hybrid DFT (HSE06) predicts that hexagonal Mo3AlC2 [#194] has a bulk modulus of 242 GPa. MS1 gives CoNi5Cu4 [P4/mmm] (-2.4% uniaxial strain along [100]) a largest spin moment on one atom of 1.899 μB.